Computed values

According to r2SCAN+rVV10, a gain peak (mostly the antisymmetric C-H stretch of CH3 bonded to C) in the infrared difference spectrum (after less before, reacting groups only, field normal to the surface, 20 cm-1 line width) of the step O-H* + SiMe3(OEt) → O-SiMe2(OEt)* + CH4 on hydroxylated α-cristobalite SiO2(101) (single silanols, 4.9 OH/nm²) (cell area 1.6 nm²) (remark: not checked against measurements; the product may have lower forms) has an increase in infrared intensity per cell (equivalent single line of the same height) of 16 km/mol. According to r2SCAN+rVV10, a gain peak (mostly the C-H stretch of CH3 bonded to N; the 3rd highest in wavenumber of 3 such) in the infrared difference spectrum (after less before, reacting groups only, field normal to the surface, 20 cm-1 line width) of the step SiMe3* → SiMe2* + Me* (earlier: SiMe3(NMe2) dissociates at its bond to NMe2) on bare Ru(0001) (1.0 nm² cell) (remark: not checked against measurements; the product may have lower forms) has an increase in infrared intensity per cell (equivalent single line of the same height) of 3.8 km/mol. According to r2SCAN+rVV10, a gain peak (mostly the symmetric C-H stretch of CH2 bonded to C and N) in the infrared difference spectrum (after less before, reacting groups only, field normal to the surface, 20 cm-1 line width) of the step N-Hf(NH2)(NEtMe)2* + NH3 → N-Hf(NH2)2(NEtMe)* + HNEtMe (earlier: Hf(NEtMe)4 binds at N-H and loses NEtMe as HNEtMe, then NH3 replaces the grafted group's NEtMe with NH2, releasing HNEtMe) on β-Si3N4(0001) with 6.0 NH2 and 6.0 NH per nm² (1.5 nm² cell) (remark: not checked against measurements; the product may have lower forms) has an increase in infrared intensity per cell (equivalent single line of the same height) of 13 km/mol. At the r2SCAN+rVV10 level, a gain peak (mostly the bend of OH bonded to two Hf) in the infrared difference spectrum (after less before, reacting groups only, field normal to the surface, 20 cm-1 line width) of the step O-HfCl3* + H2O → O-HfCl2(OH)* + HCl (earlier: HfCl4 binds at O-H and loses Cl as HCl) on amorphous HfO2 with 6.7 OH per nm² (1.2 nm² cell) (remark: not checked against measurements; one small patch, and a learned potential made the glass; the product may have lower forms) shows an increase in infrared intensity per cell (equivalent single line of the same height) of 3.1 km/mol. At the r2SCAN+rVV10 level, a gain peak (mostly the Ge-H stretch of GeH bonded to three Ge) in the infrared difference spectrum (after less before, reacting groups only, field normal to the surface, 20 cm-1 line width) of the step SiH4(g) → SiH3* + H* (at the two atoms of one dimer (bare Ge and bare Ge)) on otherwise Cl-passivated Ge(001)-(2×1) surface (cell area 2.6 nm²) (remark: not checked against measurements; the product may have lower forms) shows an increase in infrared intensity per cell (equivalent single line of the same height) of 5.0 km/mol.